DFT results

formula  symmetry  system  method  frequency of the lowest Γ-point optical mode (negative values denote imaginary frequencies) [1/cm]
ScNi2TaO6  R3  -  PET-OMat-S (machine-learned potential)  146.7
Sc3AlSe3S3  R3  -  MACE-MPA-0 (machine-learned potential)  86.17
ZrNbNi12Sb2  I4/mmm  -  PBEsol  111.0
RbAlPH  P6_3mc  -  PET-OMAD-S (machine-learned potential)  61.91
LaPd2Al2  P4/nmm  biaxially strained by +0.5% in the (001) plane  PBEsol  53.13
Fe3Pd  P2/m  -  PET-OMat-S (machine-learned potential)  95.80
MgFePd6  P4/mmm  -  EAM (force field)  92.71
Y2RePt3Si4  P-4m2  -  PBEsol  63.58